[DFT-LDA] monoclinic V₂Nb₂Ta₂C₅N (space group Pm, no. 6), (001) in-plane biaxial strain of +2%: density of states within about 0.4 eV of the Fermi level = 0.445 states/eV per atom
[r²SCAN] orthorhombic Rh₃Ir₃HfAs₄ (space group Amm2, no. 38), (100) in-plane biaxial strain of -2%: density of states within about 0.4 eV of the Fermi level = 0.470 states/eV per atom
[GGA-PBE] orthorhombic Cu₃LiO₈ (space group Amm2, no. 38): density of states within about 0.4 eV of the Fermi level = 0.677 states/eV per atom
[GGA-PBE] monoclinic Ni₂FeB₃ (space group C2/m, no. 12): density of states within about 0.4 eV of the Fermi level = 0.450 states/eV per atom, spin polarisation near the Fermi level = -16.93 %, largest spin moment on one atom = 0.746 μB
[r²SCAN] orthorhombic ordered Zr₀.₁₂₅Ti₀.₈₇₅Si (space group Pmmm, no. 47): density of states within about 0.4 eV of the Fermi level = 0.542 states/eV per atom
[rev-vdW-DF2] hexagonal ordered Ta₀.₅Nb₀.₅C (space group P-6m2, no. 187), P-6m2 configuration, 62% heteroatomic pairs: density of states within about 0.4 eV of the Fermi level = 0.749 states/eV per atom
[RPBE] hexagonal AlZr₃C₂ (space group P6₃/mmc, no. 194), using the Ti₃AlC₂ cell parameters: density of states within about 0.4 eV of the Fermi level = 0.422 states/eV per atom
[r²SCAN] CuGaSi (space group P-43m): density of states within about 0.4 eV of the Fermi level = 0.252 states/eV per atom
[MS2] orthorhombic SnZn₂Li₆Ir₆Ge (space group Fmm2, no. 42): density of states within about 0.4 eV of the Fermi level = 0.403 states/eV per atom
[GGA-PBEsol] monoclinic NbLa₂CaO₆ (space group P2₁/c, no. 14), using the CaLa₂TiO₆ cell parameters (remark: doubtful): density of states within about 0.4 eV of the Fermi level = 0.376 states/eV per atom
[DFT-LDA] Zr2WMoS8 (space group P3m1), -1.5% uniaxial strain along [1-100] (remark: doubtful): density of states within about 0.4 eV of the Fermi level = 0.160 states/eV per atom
[r²SCAN] monoclinic V₃TiO₈ (space group P2/m, no. 10): density of states within about 0.4 eV of the Fermi level = 0.399 states/eV per atom, spin polarisation near the Fermi level = 99.65 %, largest spin moment on one atom = 1.305 μB